Computed values

extra Cs atom in organosilicate glass (SiCOH), CH2 bridge fraction 25%, εF = Eg/2, referenced to the VBM by r2SCAN+rVV10 on r2SCAN geometries (remark: not checked against measurements; the glass is a bond-switching model) -> most stable charge state 1 e